Simulation summary

Q: What does LDA give for Zr-doped wurtzite Al$_{0.75}$Sc$_{0.25}$N with Zr on 6.25% of cation sites and charge-compensating vacancies on 2.08% of cation sites ((0001)-oriented film at 0% biaxial strain, single Al$_{32}$Sc$_{12}$Zr$_3$N$_{48}$ special quasirandom structure) (remark: the same calculation in r2SCAN+rVV10 missed its lab check)?
A: The electromechanical coupling kt² is 24.2 %.

Q: What does GGA-PBEsol give for Ti-doped wurtzite ZnO with Ti on 4.17% of cation sites and charge-compensating vacancies on 4.17% of cation sites (stress-free, Zn$_{44}$Ti$_2$O$_{48}$ SQS supercell, one configuration) (remark: not checked against measurements)?
A: The electromechanical coupling kt² is 8.0 %.

Task: estimate the HSE06 result for wurtzite AlN with Y on 16.7% of the cation sites, with the dopants filling adjacent basal planes in turn (stress-free, Al40Y8N48 cell) (remark: the same calculation in r2SCAN+rVV10 missed its lab check).
Answer: electromechanical coupling kt² 6.1 %

Task: estimate the GGA-PBEsol result for wurtzite-type GaN with zinc substituted on 16.7% and zirconium on 16.7% of the cation sites ((0001)-oriented film at 0% biaxial strain, single Ga$_{32}$Zn$_8$Zr$_8$N$_{48}$ special quasirandom structure) (remark: not checked against measurements).
Answer: electromechanical coupling kt² 8.5 %

Q: What does r²SCAN give for Ti-doped wurtzite Al$_{0.67}$Sc$_{0.33}$N with Ti on 12.5% of cation sites and charge-compensating vacancies on 4.17% of cation sites (stress-free, Al$_{24}$Sc$_{16}$Ti$_6$N$_{48}$ SQS supercell, one configuration) (remark: the same calculation in r2SCAN+rVV10 missed its lab check)?
A: The electromechanical coupling kt² is 30.3 %.

Q: What does r²SCAN give for wurtzite ZnO doped with 33.3% Ca on the cation sites (stress-free, Zn$_{32}$Ca$_{16}$O$_{48}$ SQS supercell, one configuration) (remark: not checked against measurements)?
A: The electromechanical coupling kt² is 22.4 %.

Task: estimate the GGA-PBEsol result for wurtzite-type AlN with magnesium substituted on 8.33% and zirconium on 8.33% of the cation sites ((0001)-oriented film at +1% biaxial strain, single Al$_{40}$Mg$_4$Zr$_4$N$_{48}$ special quasirandom structure) (remark: the same calculation in r2SCAN+rVV10 missed its lab check).
Answer: electromechanical coupling kt² 16.0 %

Q: What does LDA give for wurtzite GaN doped with 33.3% Er on the cation sites (stress-free, Ga$_{32}$Er$_{16}$N$_{48}$ SQS supercell, one configuration) (remark: not checked against measurements)?
A: The electromechanical coupling kt² is 11.3 %.